First-principles data

TM gives BaMg₃C₄N₈ (No. 166) a m_e* of 0.55 m₀.